Calculated properties

Task: estimate the DFT-HSE06 result for Ru on Sn's site in rutile SnO2 (P42/mnm) (charge 0, spin 1, about D2h symmetry, nucleus: Sn with 6 O at 2.06 to 2.07 Å, 3.19 Å from the atom with the most spin, mean of 2 alike).
Answer: net spin on the atom (in its Voronoi cell) -0.002 electrons, net s spin on the atom (in its PAW sphere) -0.003 electrons, net p spin on the atom (in its PAW sphere) -0.001 electrons and net d spin on the atom (in its PAW sphere) -0.001 electrons

Q: What does TASK on r2SCAN geometries give for As-site-doped AlAs (F-43m) with 6.8×10²⁰ Te atoms per cm³ (3.12% of that sublattice) (neutral dopants in a periodic supercell, undoped r2SCAN lattice parameters, without SOC) (remark: not checked against measurements)?
A: The number of free electrons per dopant is 1.

Task: estimate the TASK result for interstitial Si near the interface of Si4O5N2 on Si(001) (4.4 Å into the amorphous Si4O5N2 from interface 1, bonded to 1 N + 1 O at charge +2, bonded to 1 H + 1 N + 1 O + 1 Si at charge 0) (remark: one site in one model; the defect moves or rebonds away from this site; the same calculation in HSE06 missed its lab check).
Answer: effective correlation energy U (charge +1) -2.37 eV

Task: estimate the r2SCAN+rVV10 result for the reaction WCl5 → WCl4* + Cl* (dissociative adsorption) on clean Ti(0001) (periodic surface cell, 1.19 nm²) (remark: r2SCAN+rVV10's magnetism here may be an artefact).
Answer: zero-point correction to the reaction energy (from the separated reactants to the product) 0.03 eV

Q: What does HISS give for F on O's site in amorphous In-Ga-Zn oxide (In:Ga:Zn = 3:2:1) (remark: a learned potential made the glass; not checked against measurements; a lower hop is often missed; one hop doesn't show how mobile it is)?
A: The standard deviation over sites of the lowest single-hop barrier (charge +1, F moves to another place) is 0.59 eV.

Q: What does r2SCAN ΔSCF on r2SCAN+rVV10 geometries give for a C atom (bonded to 3 H and C) of intact adsorbed EtOH on surface-hydroxylated anatase TiO2(001) (4.7 OH_t/nm²) (surface concentration Γ = 0.78 nm⁻²) (remark: not checked against measurements; the real surface's full reconstruction is left out)?
A: The core-level C 1s binding-energy shift (relative to C bonded to 3 H and C in gaseous EtOH) is -0.25 eV, the initial-state part of the C 1s shift (relative to C bonded to 3 H and C in gaseous EtOH) is 1.00 eV and the final-state (screening) part of the C 1s shift (relative to C bonded to 3 H and C in gaseous EtOH) is -1.25 eV.

Q: What does PBEsol + non-self-consistent spin-orbit coupling on rescaled r2SCAN geometries give for a free-standing [100] NW (diameter 0.59 nm) of AuAl2 (Fm-3m, cubic) (wire stoichiometry Al6Au3, 9 atoms in the 1D unit cell, temperature 300 K, axial current flow) (remark: not checked against measurements; partly reconstructed from the ideal cut; run without spin, though it may be magnetic)?
A: The ballistic conductance (Fermi level shifted by -0.2 eV) is 1.47 G₀, the ballistic conductance (Fermi level shifted by -0.1 eV) is 1.60 G₀, the ballistic conductance (Fermi level shifted by +0.1 eV) is 2.63 G₀ and the ballistic conductance (Fermi level shifted by +0.2 eV) is 2.01 G₀.

Task: estimate the LAK on r2SCAN geometries result for an O atom (bonded to 1 Ga and 3 Zn; 3.40 Å from the defect) at an O vacancy (charge 0; the missing O was bonded to 4 Zn; nearest metals Zn at 1.6 Å, Zn at 1.7 Å, Zn at 1.9 Å, Zn at 2.4 Å and Zn at 3.1 Å) in amorphous oxide of Ga and Zn in the atomic ratio 1:5 (remark: such values missed their lab check; a learned potential made the glass).
Answer: quadrupole coupling C_Q of ¹⁷O 4.64 MHz

Task: estimate the HISS result for the Sc_Ga-Li_Ga associate in alpha-GaN (spin magnetic moments of 1 and 0 μB in charge states -1 and -2, respectively).
Answer: mass-weighted displacement ΔQ between the charge states (-1/-2) 1.92 amu^½ Å and largest displacement of an atom between the charge states (-1/-2) 0.22 Å

Task: estimate the r2SCAN-D4//ωB97X-D3(BJ) result for the protolytic elimination of HI from Ti(CH3O)2I2 + CH3OH to form Ti(CH3O)3I in the gas phase (remark: the same calculation in ωB97M-V missed its lab check on transition metals' reaction enthalpies).
Answer: reaction enthalpy at 298 K 2.4 kJ/mol

Task: estimate the r2SCAN on HSE06 geometries result for the Ge_Al-Ga_Al associate in corundum (Al2O3) (charge 0, spin 1/2, about C3 symmetry, nucleus: Al with 6 O at 1.84 to 1.99 Å, 3.47 Å from the atom with the most spin, mean of 3 alike) (remark: this charge is never the stable one).
Answer: quadrupole coupling eQVzz/h of ²⁷Al -3.18 MHz and net spin on the atom (in its Voronoi cell) 0.002 electrons

Q: What does r2SCAN on r2SCAN+rVV10 geometries give for the reaction Al-O + HBr → Al-Br + H-O of one molecule with one Al-O bond in amorphous phase of Al2SiO5 (one representative bond, d(Al–O) = 1.91 Å, forming ∠Al–O–Al = 95° and 164°, attacked Al bound to 6 O, leaving O to 3 Al) (remark: the same calculation in r2SCAN+rVV10 missed its lab check on reaction energies; a learned potential made the glass; other bonds change too; the search is unsure in glasses with a metal; the molecule falls apart with no barrier)?
A: The reaction energy (from the free gas and the empty glass, negative if favourable) is 2.03 eV.

Task: estimate the DFT-HSE06 result for Al,H-codoped t-Hf0.5Zr0.5O2 (P42/nmc) with 6.25% Al on the cation sublattice and 3.12% H on the anion sublattice (stress-free, Hf15Zr15Al2O62H2 SQS supercell, one configuration) (remark: not checked against measurements; the tetragonal cell is distorted, and is tetragonal only on average; the cell is held, and may deform if free).
Answer: mean optical permittivity 4.47

Q: What does r2SCAN-D4//ωB97X-D3(BJ) give for the initial complex formed by NiCl2 and SiHCl3 en route to Ni(SiCl3)Cl and HCl via gas-phase silylation (S = 1) (remark: not checked against measurements)?
A: The enthalpy at 298 K relative to the separated reactants is -30.2 kJ/mol.

Task: estimate the HSE06 on r2SCAN+rVV10 geometries result for tetragonal (P42/nmc) HfO2 co-doped with 3.12 at.% La and 3.12 at.% V (cation basis) (stress-free, Hf30LaVO64 SQS supercell, one configuration) (remark: not checked against measurements; the tetragonal cell is distorted, and is tetragonal only on average).
Answer: highest filled level relative to the polar Pca21 phase's (aligned at the anions) -0.10 eV and lowest empty level relative to the polar Pca21 phase's (aligned at the anions) 0.74 eV

Task: estimate the r2SCAN ΔSCF on r2SCAN+rVV10 geometries result for a Ta atom (bonded to 5 F, and to 2 O of the surface) of intact adsorbed TaF5 on hydroxyl-covered monoclinic HfO2(-111) with OH densities of 2.3 nm⁻² (terminal) and 2.3 nm⁻² (bridging) (surface concentration Γ = 0.76 nm⁻²) (remark: its lab check passed, but had no case like this; partly dissociated, with a bond stretched by over 18%; its calibration, in a metal, may not carry over; a bond of the surface opens; less sure for a transition metal in a compound).
Answer: core-level Ta 4f7/2 binding energy (from the vacuum level of the adsorbate-free surface, calibrated to one measured line) 32.81 eV

Task: estimate the RPBE ΔSCF on r2SCAN+rVV10 geometries result for a C atom (bonded to O and Co) of intact adsorbed Co(CO)3(NO) on clean Cu(111) surface (surface concentration Γ = 1.14 nm⁻²) (remark: not checked against measurements).
Answer: core-level C 1s binding-energy shift (relative to C bonded to O and Co in gaseous Co(CO)3(NO), after adding the adsorbate-free surface's work function) -2.79 eV

Task: estimate the HSE06 on r2SCAN geometries result for an In atom (bonded to 5 O and 1 H; to 5 O without the defect; 2.34 Å from the defect) at interstitial H (charge -1; as H on metal; nearest metals Ga at 1.6 Å, In at 2.3 Å, Ga at 3.0 Å, In at 3.1 Å and Ga at 3.2 Å) in amorphous oxide of In and Ga in the atomic ratio 1:5 (remark: such values missed their lab check, which had only other elements; a learned potential made the glass; usually not the lowest form at this charge).
Answer: quadrupole coupling C_Q of ¹¹⁵In 137 MHz

Task: estimate the DFT-r2SCAN result for the Ge_Ti defect in Pb2ZrTiO6 (R3m, rhombohedral) (remark: this charge state isn't settled).
Answer: distance from the Ge atom to its nearest neighbour, O (charge +2) 1.87 Å and displacement of the Ge atom from the lattice site (charge +2) 0.17 Å

Q: What does r2SCAN+rVV10 give for one Au adatom on strained Al(111) (εxx = εyy = +3%) (remark: this method missed its lab check on metal adatoms)?
A: The adsorption energy from the free atom (negative if bound) is -3.870 eV.

Q: What does ωB97M-V//r2SCAN+rVV10 with a CCSD(T) cluster correction give for the reaction H(g) + CH3* → CH4(g) (abstraction by a radical) at a surface C atom on otherwise hydrogen-terminated diamond(111) (co-adsorbed H on an adjacent C, slab supercell with 0.88 nm² surface area per side) (remark: not checked against measurements)?
A: The adsorption energy before reaction (negative if bound) is -0.02 eV, the reaction energy (from the separated reactants to the separated products) is -0.94 eV, the reaction energy (from the separated reactants to the adsorbed products, before desorption) is -1.10 eV and the desorption energy of the gaseous product is 0.16 eV.

Q: What does DFT-HSE06 give for a regular Hf atom (as a self-trapping site) near the interface of HfO2/SiO2 on Si(001) (2.8 Å into the amorphous HfO2 from interface 3, the second interface of SiO2 with HfO2, at a site bonded to 5 O, Fermi level at the VBM of Si) (remark: one site in one model; not checked against measurements)?
A: The formation energy from the neutral site as built (charge 0) is 0.00 eV.

Q: What does ωB97M-V/SMD//B3LYP-D4 give for the aqueous cleavage of the W-O bond of WO2(OH)-OWO2OH (a cluster model of WO3) by OH⁻ (3 further explicit waters, etchant at 1 mol/L, hydrolysis) (remark: this method missed its lab check; the vibrations don't confirm a saddle; includes the metal's uptake of water; the metal may hold too few waters; forms with a further bridge, which can be much lower, were left out)?
A: The electronic energy of the transition state relative to the separated reactants (W-O breaks) is -171.7 kJ/mol.

Task: estimate the binary-encounter-Bethe (BEB) theory on G0W0 levels//ωB97X-D3(BJ) result for gaseous IrO2H2 (name: dihydridodioxoiridium) (remark: not checked against measurements).
Answer: peak total electron-impact ionization cross section 9.18 Å² and electron energy at the peak of the ionization cross section 88 eV